Computed values

Formula & Space group & System & Method & Result \\
\hline
rubidium thallium iodide (RbTl$_{3}$I$_{4}$) & Cmmm, #65 & neutral H interstitial ($\mathrm{H_{i}}$), 32-atom cell & r2SCAN & net μ$_{spin}$ per cell 1 Bohr magnetons; maximum site-projected spin moment 0.273 Bohr magnetons \\
Ta3Mo & Fm-3m & (110) surface, 6.9 Å film & r2SCAN & surface energy γ 2.68 J/m2 \\
intermetallic Nb$_{5}$W$_{3}$ & Cmmm, #65 & - & rVV10 & electronic density of states near the Fermi level (within about 0.4 eV) 0.988 states/eV per atom \\
CaYCuSTe$_{2}$ & Cmcm, #63 & Bi on the Te site (BiTe), 1 in 12 & PBEsol & calculated energy separation between the highest filled and lowest empty states 0.000 eV \\
silver copper antimonide (AgCuSb) & P4/nmm, #129 & - & vdW-DF3-opt2 & min. optical phonon freq. at Γ (imag. as negative) 49.37 1/cm \\
rock-salt CaO & Fm-3m & Ge substituting for O, 1 in 27 & PBEsol & net μ$_{spin}$ per cell 2 Bohr magnetons; maximum site-projected spin moment 0.793 Bohr magnetons \\
ScInGaN3 & Cc & neutral Sc vacancy, 36-atom cell, from the pure elements & r2SCAN & ΔE$_{f}$ 9.78 eV \\
intermetallic NbIrNi$_{4}$ & F$\bar{4}$3m, #216 & - & AM05 & electronic density of states near the Fermi level (within about 0.4 eV) 1.146 states/eV per atom \\
Na$_{2}$TlPO$_{4}$ & I$\bar{4}$2m, #121 & (100) surface, 5.6 Å film & PBEsol & surface energy γ 0.40 J/m2 \\
ZrMoCr2C2 & P4mm & - & r2SCAN & bulk elastic modulus 253 GPa \\
niobium molybdenum sulfide (NbMo$_{3}$S$_{8}$) & - & neutral Mo vacancy (VMo) (site 3 of 3) in a sheet, 36-atom cell & GFN1-xTB (tight binding) & electronic density of states near the Fermi level (within about 0.4 eV) 0.567 states/eV per atom \\
Y2IrSi & Amm2 & (010) surface, 4.1 Å film & r2SCAN & work function φ 2.98 eV \\
intermetallic MnFePtNi$_{3}$ & P4mm, #99 & - & vdW-DF-cx & magnetization M 1.28 μ_B/atom \\
intermetallic La$_{2}$Y$_{3}$ & R$\bar{3}$m, #166 & (10$\bar{1}$1) surface, 9.3 Å film & r2SCAN & average nearest-neighbor distance 3.502 Å; film thickness measured between the outermost atomic centers 8.282 Å; shortest nearest-neighbor distance 3.435 Å \\
barium lanthanum yttrium oxide (Ba$_{3}$La$_{2}$Y$_{2}$O$_{9}$) & R3, #146 & - & SevenNet-l3i5 (machine-learned potential) & atomic volume 18.9 Å³ per atom \\
Sc2Ag3 & I4/mmm & neutral N interstitial, 25-atom cell & OFR2 & electronic density of states near the Fermi level (within about 0.4 eV) 0.620 states/eV per atom \\